Calculated properties

HSE12s gives the (110) surface of FePd2Au in No. 123 (7.8 Å film) a density of states within about 0.2 eV of the Fermi level of 0.242 states/eV per atom, a spin polarisation near the Fermi level of 0.02 % and a largest spin moment on one atom of 3.612 μB.
BEEF-vdW gives the (010) surface of CoCuInBi in Pmc21 (11.0 Å film) a density of states within about 0.2 eV of the Fermi level of 0.752 states/eV per atom.
HSE06 predicts that the (11-20) surface of Ru3Ir2Ni in No. 156 (6.7 Å film) has a density of states within about 0.2 eV of the Fermi level of 0.886 states/eV per atom.
PBEsol predicts that the (100) surface of SrPd2GaSi in No. 129 (6.4 Å film) has a density of states within about 0.2 eV of the Fermi level of 0.551 states/eV per atom.
HSE06 predicts that the (101) surface of Sr2Pd in No. 140 (7.6 Å film) (remark: doubtful: the cell's symmetry or starting geometry may have kept it from a lower structure) has a density of states within about 0.2 eV of the Fermi level of 0.597 states/eV per atom.
HSE06 predicts that the (100) surface of TiPt5 in No. 65 (5.8 Å film) has a density of states within about 0.2 eV of the Fermi level of 0.431 states/eV per atom.
HSE06 predicts that the (110) surface of CrIr5 in No. 123 (3.8 Å film) has a density of states within about 0.2 eV of the Fermi level of 1.139 states/eV per atom.
r²SCAN predicts that the (11-20) surface of Zr4Sn2CN in No. 164 (8.3 Å film) has a density of states within about 0.2 eV of the Fermi level of 0.455 states/eV per atom.
PBEsol predicts that the (100) surface of BaAg3Sn in I4mm (9.9 Å film) has a density of states within about 0.2 eV of the Fermi level of 0.602 states/eV per atom.
r²SCAN predicts that a (010) surface slab of Pt2B (about 8 Å thick, with Pd for the outermost Pt) (remark: doubtful) has a density of states within about 0.2 eV of the Fermi level of 0.298 states/eV per atom.
r²SCAN+SOC predicts that TaNb2Mo3 in P4/mmm has a density of states within about 0.2 eV of the Fermi level of 0.595 states/eV per atom.
HSE06 predicts that the (100) surface of Ta7Nb in I4/mmm (4.6 Å film) has a density of states within about 0.2 eV of the Fermi level of 1.200 states/eV per atom.
HSE06 predicts that the (11-20) surface of Sr3Ni3Ga4 in No. 160 (20.5 Å film) has a density of states within about 0.2 eV of the Fermi level of 0.336 states/eV per atom.
vdW-DF-cx predicts that MoRh3Al2 in No. 123 has a density of states within about 0.2 eV of the Fermi level of 0.401 states/eV per atom.
vdW-DF3-opt1 predicts that the (110) surface of ordered Sr1.5Ca0.5Zn in No. 123 (8.2 Å film) (remark: doubtful) has a density of states within about 0.2 eV of the Fermi level of 1.107 states/eV per atom.
HSE06 gives the (110) surface of NiAlP in No. 216 (11.5 Å film) a density of states within about 0.2 eV of the Fermi level of 0.119 states/eV per atom.
LDA predicts that a two-dimensional (2D) nanosheet of TiSn2TaS8 in No. 10 (1 layer) (remark: doubtful) has a density of states within about 0.2 eV of the Fermi level of 0.193 states/eV per atom.
PBEsol predicts that the (10-10) surface of Mg2Ga in P-62m (13.4 Å film) has a density of states within about 0.2 eV of the Fermi level of 0.343 states/eV per atom.
PBEsol predicts that the (11-20) surface of TaMoN2 in P-6m2 (4.3 Å film) has a density of states within about 0.2 eV of the Fermi level of 0.615 states/eV per atom.
optB88-vdW predicts that a (101) surface slab of Mg3AuAg2 (about 9 Å thick ({310} on the underlying cubic axes)) has a density of states within about 0.2 eV of the Fermi level of 0.347 states/eV per atom.
WC predicts that CaCu2Si in P63/mmc has a density of states within about 0.2 eV of the Fermi level of 0.367 states/eV per atom.
PBEsol predicts that IrCo7 in No. 166 has a density of states within about 0.2 eV of the Fermi level of 1.266 states/eV per atom, a spin polarisation near the Fermi level of -47.00 %, a shear modulus (Hill average) of 123.2 GPa, a Young's modulus (Hill average) of 316.2 GPa, an elastic constant C11 of 452.7 GPa and an elastic constant C12 of 165.4 GPa.
HSE06+D3(BJ) gives a two-dimensional (2D) nanosheet of Hf2NbSnS8 in No. 10 (2 layers) a density of states within about 0.2 eV of the Fermi level of 0.175 states/eV per atom.
HSE06 predicts that the (10-11) surface of Mg3Zr2 in R-3m (11.0 Å film) has a density of states within about 0.2 eV of the Fermi level of 0.632 states/eV per atom.
r²SCAN gives the (110) surface of V8Mo4Cr in No. 12 (7.6 Å film) a density of states within about 0.2 eV of the Fermi level of 1.121 states/eV per atom.
vdW-DF-cx gives the (010) surface of Ru2CoNiGe4 in No. 8 (9.3 Å film) a density of states within about 0.2 eV of the Fermi level of 0.584 states/eV per atom.
HSE06 gives the (11-20) surface of Au5In2Sb2 in No. 164 (4.1 Å film) a density of states within about 0.2 eV of the Fermi level of 0.284 states/eV per atom.
HISS predicts that the (001) surface of BaAuGa in No. 198 (10.4 Å film) has a density of states within about 0.2 eV of the Fermi level of 0.407 states/eV per atom.
r²SCAN+SOC predicts that the (100) surface of LaRhGa3 in I4mm (8.6 Å film) has a density of states within about 0.2 eV of the Fermi level of 0.551 states/eV per atom.
HSE06 predicts that the (10-10) surface of MnPdS2 in No. 166 (3.6 Å film) has a density of states within about 0.2 eV of the Fermi level of 0.230 states/eV per atom, a spin polarisation near the Fermi level of 60.59 % and a largest spin moment on one atom of 3.426 μB.
HSE06 gives TiTa2Ru4Al in No. 166 a density of states within about 0.2 eV of the Fermi level of 0.241 states/eV per atom.
r²SCAN predicts that the (100) surface of Nb2In5 in No. 127 (5.0 Å film) has a density of states within about 0.2 eV of the Fermi level of 0.727 states/eV per atom.